amorphous Al2O3 surface with F at an areal density of 7.2 atoms/nm², surface F atom (bonded to 2 Al; 0.1 Å above the adsorbate-free surface's top heavy atom) beside intact adsorbed TaCl5, coverage 0.90 per nm² by PBEsol ΔSCF on r2SCAN+rVV10 geometries (remark: its lab check passed, but had no case like this; one small patch, and a learned potential made the glass; the surface is metastable, as it has a lower form; a bond of the surface opens) → BE(F 1s) relative to E_vac of the surface prior to adsorption (single-line experimental calibration) 692.81 eV
electron-attachment-induced cleavage of vapor-phase RuF2Cl2 into neutral RuFCl2 and the atomic fluorine anion by PBE0-D3(BJ)//ωB97X-D3(BJ) (remark: not checked against measurements; a ground state's spin is unsure) → thermochemical onset at 0 K -0.13 eV